First-principles data

LiCu2As2 [C2/m], (11-1) surface / r2SCAN / work function Φ 3.96 eV
Gd5Ni2Bi [I4/mcm], (001) surface / r2SCAN / work function Φ 3.67 eV
Ta7Nb8PbC16 [P-1], (031) surface / r2SCAN / work function Φ 3.54 eV
Sc5Pd3 [P6_3/mcm], (10-12) surface / r2SCAN / work function Φ 3.42 eV
MnPd7As2 [I4/mmm], (114) surface / r2SCAN / work function Φ 4.87 eV
Fe3Ni3B2 [P2_1], (10-3) surface / r2SCAN / work function Φ 4.86 eV
Ta5P6 [P6_3/mcm], (10-12) surface / r2SCAN / work function Φ 4.47 eV
Y4SeS2 [R-3m], (10-17) surface / r2SCAN / work function Φ 2.75 eV
MoCoB [Pnma], (210) surface, spin polarisation off / r2SCAN / work function Φ 4.92 eV
B2 PdAl [Pm-3m], (221) surface / r2SCAN / work function Φ 4.61 eV
Zr4GeTe5 [C2/m], (001) surface / r²SCAN+rVV10 / work function Φ 4.98 eV
Pr5Si4 [P41212], (101) surface / r2SCAN / work function Φ 3.57 eV